Calculated properties

Sr2YAgSe4 (P2/m) by r²SCAN+rVV10 → density of states effective mass for electrons 0.83 mₑ, effective DOS N_c (T = 300 K) 1.9e+19 cm⁻³, energy difference between the first and second conduction bands 1.20 eV, valence-band hole effective mass 0.60 mₑ, hole DOS effective mass 0.89 mₑ, effective valence band density of states (300 K) 2.1e+19 cm⁻³
Rb4LiI5 (R-3m) by r²SCAN+rVV10 → density of states effective mass for electrons 0.33 mₑ, effective DOS N_c (T = 300 K) 4.8e+18 cm⁻³, energy difference between the first and second conduction bands 0.46 eV, valence-band hole effective mass 9.5 mₑ, hole DOS effective mass 9.3 mₑ, effective valence band density of states (300 K) 7.2e+20 cm⁻³
thallium vanadium oxide TlVO3 (Pbcm, No. 57) by r²SCAN → density of states effective mass for electrons 8.7 mₑ, effective DOS N_c (T = 300 K) 6.4e+20 cm⁻³, energy difference between the first and second conduction bands 0.00 eV, valence-band hole effective mass 2.5 mₑ, hole DOS effective mass 6.4 mₑ, effective valence band density of states (300 K) 4.1e+20 cm⁻³
cesium gold chloride CsAuCl2 (R-3m, No. 166) by r²SCAN+rVV10 → density of states effective mass for electrons 0.86 mₑ, effective DOS N_c (T = 300 K) 2e+19 cm⁻³, energy difference between the first and second conduction bands 2.65 eV, valence-band hole effective mass 3.2 mₑ, hole DOS effective mass 6.5 mₑ, effective valence band density of states (300 K) 4.2e+20 cm⁻³